* AlN(10-10) clean surface, reaction N2H4(g) → NH2* + NH2* (dissociative adsorption; NH2 goes to the Al atom and NH2 to the N atom) at two bonded surface atoms (bare Al and bare N), lateral cell area of 1.23 nm²: HSE06-D3(BJ)//r2SCAN+rVV10 (remark: r2SCAN+rVV10 missed its lab check on barriers; a lower path may exist; a spin crossing wasn't calculated; one fragment hasn't reached its own site) activation barrier (from the adsorbed state) 1.88 eV, transition-state energy (relative to the separated reactants) -0.80 eV
* C-decorated Σ13(510)/[001] STGB in bcc-W, solute in interstitial positions, 1.3 per nm² of boundary area: r2SCAN + Landauer transport (remark: this method missed its lab check on pure metals' clean boundaries; may not be converged) specific resistance added to the clean boundary's 0.027 fΩ m², specific resistance 0.816 fΩ m², mean electron reflection probability 41.8 %, Landauer conductance per area 0.5120 ×10¹⁵ S/m²
* product complex for the gas-phase ligand-exchange reaction Hf(CH3)I3 + Al(CH3)3 → Hf(CH3)2I2 + Al(CH3)2I, spin multiplicity 1: ωB97X-D3(BJ) Hf-I distance (bond that the reaction breaks) 2.92 Å, Hf-I Mayer bond order (bond that the reaction breaks) 0.60, Al-C distance (bond that the reaction breaks) 2.01 Å, Al-C Mayer bond order (bond that the reaction breaks) 0.82, Hf-C distance (bond that the reaction forms) 2.62 Å, Hf-C Mayer bond order (bond that the reaction forms) 0.37
* aqueous-phase scission of the Si-N linkage of the cluster Si(NHSiH3)F2-NHSiH3 (model for Si3N4) by HO2⁻, keeping the anion's O-O bond unbroken, explicit solvation by 3 further H2O, 1 mol dm⁻³ etchant, by an associative mechanism: ωB97M-V/SMD//B3LYP-D4 (remark: this method missed its lab check; ωB97M-V's Si-N barriers are far below those from measured etch rates) gas-phase electronic part of the Gibbs energy barrier at 25 °C 104.3 kJ/mol, continuum solvation part of the Gibbs energy barrier at 25 °C -36.6 kJ/mol, zero-point part of the Gibbs energy barrier at 25 °C -11.9 kJ/mol, thermal enthalpy part of the Gibbs energy barrier at 25 °C 4.7 kJ/mol, entropic (-TΔS) part of the Gibbs energy barrier at 25 °C -14.1 kJ/mol